{"compound": "unsupported 8-cation-layer Hf0.5Zr0.5O2 (-101) slab cleaved from the monoclinic P21/c phase", "system": "Hf and Zr in alternate planes, with 1 × (O replaced by NH) on each face per 35 Å² cell", "method": "HSE06 on r2SCAN+rVV10 geometries", "remark": "not checked against measurements; sensitive to the arrangement of H", "absolute difference in E_vac between the top and bottom surfaces [eV]": 0.01, "ionisation energy minus that of the adsorbate-free film (taken from the bulk valence band edge, mean of both sides) [eV]": -0.34}
{"compound": "unsupported 8-cation-layer HfO2 (110) slab cleaved from the monoclinic P21/c phase", "system": "with 3 H2O taken up on each face per 38 Å² cell", "method": "PBEsol on r2SCAN+rVV10 geometries", "remark": "not checked against measurements; sensitive to the arrangement of H", "absolute difference in E_vac between the top and bottom surfaces [eV]": 0.01}